First-principles data

We ran r2SCAN on the V_Al–He complex in cobalt aluminide (CoAl) (Pm-3m) (helium with 8 Co and 6 Al in its coordination shell) (remark: not checked against measurements; run without spin, though r2SCAN would give the crystal moments) and found that its binding energy of interstitial He to the vacancy (positive if they attract, without zero-point energy) is 3.84 eV and its binding energy of interstitial He to the vacancy (positive if they attract, with zero-point energy) is 3.84 eV.

When the V_N–He complex in TiAlN2 (I41/amd) (He environment Ti_2Al_1N_3) is calculated with r2SCAN (remark: not checked against measurements), the binding energy of interstitial He to the vacancy (positive if they attract, without zero-point energy) is 1.43 eV and the binding energy of interstitial He to the vacancy (positive if they attract, with zero-point energy) is 1.48 eV.